PbMn2Br6 (C2/m)
functional: optB86b-vdW+U
me*: 0.78 m_e

Cd3Zn2Te4Se (Cm)
functional: WC
me*: 0.06 m_e

GaAl₃Ge₄Se₄ (No. 6)
functional: r2SCAN+D3(BJ)
remark: doubtful
me*: 0.20 m_e

AgTl₂Rb₃O₂S (No. 115)
functional: PBEsol
me*: 0.78 m_e

K₂SeSO₈ (No. 1)
functional: PBEsol
me*: 2.47 m_e

Ge₂ZrF₈ (No. 12)
functional: vdW-DF3-opt2
remark: doubtful
me*: 1.59 m_e

W3Se5Te (Cm)
functional: r2SCAN+D3(BJ)
me*: 0.68 m_e

W₂S₂SeTe (No. 8), freestanding sheet, 2 layers
functional: r2SCAN+D3(BJ)
me*: 0.42 m_e

CoSr₃C₃PN₂ (No. 6)
functional: r2SCAN+rVV10
me*: 1.04 m_e

SnCs₂Br₄I₂ (No. 139)
functional: r2SCAN
me*: 0.36 m_e

Ga₂SeS (No. 160), freestanding sheet, 1 layer
functional: LDA
remark: doubtful
me*: 0.44 m_e

RhAuO₂ (No. 194)
functional: r2SCAN+D3(BJ)
me*: 0.56 m_e

CoFCl (No. 11), freestanding sheet, 2 layers
functional: mTASK
remark: doubtful
me*: 8.52 m_e

Zr₂HfCa₃N₆ (No. 12)
functional: r2SCAN
remark: doubtful
me*: 0.30 m_e

SiSbSe₃ (No. 148)
functional: r2SCAN+D3(BJ)
me*: 0.18 m_e

GaIn₃TeSe₃ (No. 6)
functional: r2SCAN+rVV10
me*: 0.12 m_e

CaSrNF (No. 160)
functional: PBEsol
me*: 0.38 m_e

chalcopyrite BeCN2 (I-42d)
functional: HSE06
me*: 0.37 m_e

ZrTeS4 (P2/m), sheet, 4 layers
functional: HISS+SOC
remark: doubtful
me*: 0.23 m_e

3R-Lu₂CCl₂, freestanding sheet, 1 layer
functional: PBEsol+D3(BJ)
me*: 0.28 m_e

Zr₃HfSn₄S₁₂ (No. 6)
functional: r2SCAN
remark: doubtful
me*: 0.81 m_e

MoWS2Se2 (P2/m)
functional: TASK
remark: doubtful
me*: 0.65 m_e

Sb6S4Se2Te3 (Cm)
functional: r2SCAN+D3(BJ)
me*: 0.23 m_e

Zn₄Mg₂GeO₈ (No. 139)
functional: PBEsol
me*: 0.25 m_e

GaB₃N₃P (No. 156)
functional: r2SCAN+rVV10
remark: doubtful
me*: 0.48 m_e

AgC₄N₃ (silver tricyanomethanide) (No. 46), freestanding sheet, 1 layer
functional: LDA
remark: doubtful
me*: 2.92 m_e

Sr2LaTaO6 (C2/m)
functional: MS0
me*: 0.81 m_e

Cu₂GeSeS₂ (No. 9)
functional: r2SCAN+D3(BJ)-ATM
remark: doubtful: the gap is so narrow that the bands may be inverted
me*: 0.08 m_e

ZrHfS₂Se₂ (No. 12), freestanding sheet, 5 layers
functional: r2SCAN+rVV10
me*: 0.47 m_e

CdMgSe₂ (No. 122)
functional: PBEsol+D3(BJ)
me*: 0.14 m_e

Rb₂AsSnH (No. 11)
functional: r2SCAN
me*: 0.21 m_e

SnGeS2Se2 (Cm)
functional: r2SCAN+D3(BJ)
remark: doubtful: differences from other cells or methods may come from unequal k-meshes, smearings or other settings
me*: 0.39 m_e